Simulation summary

r²SCAN with HSE06 band edges gives fluorine on the oxygen site in Mg₃(BO₃)F₃ (space group P6₃/m) (optimal growth conditions for forming the defect) a formation energy (charge +1, Fermi level at VBM) of -2.98 eV, a formation energy (charge 0, Fermi level at VBM) of 2.64 eV and a formation energy (charge -1, Fermi level at VBM) of 7.68 eV.

r²SCAN+rVV10 with HSE06 band edges predicts that a nitrogen self-interstitial in ThNBr (space group P4/nmm) (optimal growth conditions for forming the defect) has a formation energy (charge +5, Fermi level at VBM) of -0.06 eV, a formation energy (charge +4, Fermi level at VBM) of 0.17 eV and a formation energy (charge +3, Fermi level at VBM) of 0.37 eV.

r²SCAN with HSE06 band edges gives interstitial Ba in Ba5Pt2O9 (space group P321) (in the growth that favours it most) (remark: further charges may be stable) a formation energy (charge +2, Fermi level at VBM) of 1.60 eV, a formation energy (charge +1, Fermi level at VBM) of 3.66 eV and a formation energy (charge 0, Fermi level at VBM) of 5.38 eV.

r²SCAN with HSE06 band edges predicts that magnesium incorporated on the cadmium sublattice in CdO (space group Fm3̄m) (optimal growth conditions for forming the defect) has a formation energy (charge 0, Fermi level at VBM) of 0.53 eV.

r²SCAN with HSE06 band edges predicts that indium on the zinc site in ZnInGaO₄ (space group R3m) (optimal growth conditions for forming the defect) (remark: further charges may be stable) has a formation energy (charge 0, Fermi level at VBM) of 0.23 eV.

r²SCAN+rVV10 with HSE06 band edges predicts that thulium incorporated on the cesium sublattice in anti-CdCl2-type Cs₂O (space group R3̄m) (optimal growth conditions for forming the defect) (remark: further charges may be stable) has a formation energy (charge +1, Fermi level at VBM) of -0.47 eV.

r²SCAN with HSE06 band edges predicts that tin on the zinc site in LN-type ZnSnO₃ (optimal growth conditions for forming the defect) (remark: further charges may be stable) has a formation energy (charge 0, Fermi level at VBM) of 0.79 eV.

r²SCAN with HSE06 band edges predicts that a nitrogen self-interstitial in Mg₃MoN₄ (space group Pmn2₁) (atomic chemical potentials pinned by the products of host decomposition) (remark: further charges may be stable) has a formation energy (charge +3, Fermi level at VBM) of 1.20 eV.

r²SCAN with HSE06 band edges gives an indium self-interstitial in Bi₃InO₆ (space group R3̄) (optimal growth conditions for forming the defect) (remark: further charges may be stable) a formation energy (charge +2, Fermi level at VBM) of -0.29 eV.

r²SCAN with HSE06 band edges predicts that molybdenum incorporated on the hafnium sublattice in HfO₂ (space group Pca2₁) (optimal growth conditions for forming the defect) has a formation energy (charge +2, Fermi level at VBM) of -4.20 eV, a formation energy (charge +1, Fermi level at VBM) of -1.85 eV, a formation energy (charge 0, Fermi level at VBM) of 0.83 eV, a formation energy (charge -1, Fermi level at VBM) of 4.81 eV, a formation energy (charge -2, Fermi level at VBM) of 9.99 eV and a formation energy (charge -3, Fermi level at VBM) of 15.25 eV.

r²SCAN with HSE06 band edges predicts that hafnium incorporated on the niobium sublattice in RbNbO₃ (space group P4mm) (optimal growth conditions for forming the defect) (remark: further charges may be stable) has a formation energy (charge -1, Fermi level at VBM) of 2.08 eV.

r²SCAN with HSE06 band edges gives niobium incorporated on the hafnium sublattice in Ca₃HfZr₂N₆ (space group C2/m) (optimal growth conditions for forming the defect) (remark: further charges may be stable) a formation energy (charge +1, Fermi level at VBM) of -1.44 eV and a formation energy (charge 0, Fermi level at VBM) of -0.03 eV.

r²SCAN with HSE06 band edges predicts that phosphorus incorporated on the nitrogen sublattice in gamma-Si₃N₄ (space group Fd3̄m) (optimal growth conditions for forming the defect) (remark: further charges may be stable) has a formation energy (charge +4, Fermi level at VBM) of -0.42 eV.

r²SCAN with HSE06 band edges gives a barium self-interstitial in Ba₂SrO₃ (space group Immm) (optimal growth conditions for forming the defect) (remark: further charges may be stable) a formation energy (charge +2, Fermi level at VBM) of -1.61 eV, a formation energy (charge +1, Fermi level at VBM) of 1.92 eV and a formation energy (charge 0, Fermi level at VBM) of 5.45 eV.

r²SCAN with HSE06 band edges gives titanium on the lead site in pre-perovskite PbTiO₃ (optimal growth conditions for forming the defect) (remark: further charges may be stable) a formation energy (charge +1, Fermi level at VBM) of -0.17 eV.

r²SCAN with HSE06 band edges predicts that W on V's site in IrV3O9 (space group C2/c) (site 8f at 0.12 0.1 0.18, in the growth that favours it most) (remark: further charges may be stable) has a formation energy (charge +1, Fermi level at VBM) of 0.47 eV.

r²SCAN with HSE06 band edges gives a cadmium self-interstitial in ordered Mg₀.₅Cd₀.₅O (space group R3m) (optimal growth conditions for forming the defect) (remark: further charges may be stable) a formation energy (charge +2, Fermi level at VBM) of -2.06 eV, a formation energy (charge +1, Fermi level at VBM) of -0.13 eV and a formation energy (charge 0, Fermi level at VBM) of 1.98 eV.

r²SCAN with HSE06 band edges gives niobium incorporated on the titanium sublattice in orthorhombic La₂TiO₅ (optimal growth conditions for forming the defect) a formation energy (charge +1, Fermi level at VBM) of -3.60 eV, a formation energy (charge 0, Fermi level at VBM) of 0.83 eV and a formation energy (charge -1, Fermi level at VBM) of 5.29 eV.

r²SCAN with HSE06 band edges gives an oxygen self-interstitial in tetragonal SrZrO₃ (space group I4/mcm) (optimal growth conditions for forming the defect) (remark: further charges may be stable; The perfect crystal gains by a distortion that a defect or a carrier set off in another calculation, so it is probably unstable at 0 K, and these numbers are for the undistorted form) a formation energy (charge +2, Fermi level at VBM) of 0.66 eV.

r²SCAN with HSE06 band edges gives manganese incorporated on the tantalum sublattice in CaAlTaO₅ (space group C2/c) (optimal growth conditions for forming the defect) a formation energy (charge +1, Fermi level at VBM) of 1.09 eV.

r²SCAN with HSE06 band edges predicts that an oxygen self-interstitial in anatase TiO₂ (optimal growth conditions for forming the defect) (remark: further charges may be stable) has a formation energy (charge +3, Fermi level at VBM) of -0.84 eV and a formation energy (charge +2, Fermi level at VBM) of 0.29 eV.

r²SCAN with HSE06 band edges gives N on O's site in Sr5Ga6O14 (space group P21/c) (site 4e at 0.34 0.24 0.64, in the growth that favours it most) a formation energy (charge +2, Fermi level at VBM) of -0.29 eV.

r²SCAN with HSE06 band edges gives tungsten on the lutetium site in Lu₂WO₆ (space group P2/c) (4g site at (0.3, 0.32, 0.92), under growth conditions most favorable to the defect) (remark: further charges may be stable) a formation energy (charge +3, Fermi level at VBM) of -9.17 eV, a formation energy (charge +2, Fermi level at VBM) of -5.83 eV, a formation energy (charge +1, Fermi level at VBM) of -2.40 eV and a formation energy (charge 0, Fermi level at VBM) of 1.65 eV.

r²SCAN with HSE06 band edges gives tungsten incorporated on the tantalum sublattice in CsBa₂Ta₃O₁₀ (space group P4/mmm) (lattice site 2h, frac. coords 0.5 0.5 0.21, in the growth limit where the defect forms most readily) (remark: further charges may be stable) a formation energy (charge +1, Fermi level at VBM) of -2.75 eV and a formation energy (charge 0, Fermi level at VBM) of 0.26 eV.